Simulation summary

Calculations on TaNbO5 (#10) ((100)-plane biaxial strain: +1%) with PBE0@PBE yield a calculated band gap of 4.41 eV.

Calculations on KNa3In2Al2 (#115) with DFT-PBEsol yield a calculated band gap of 0.00 eV.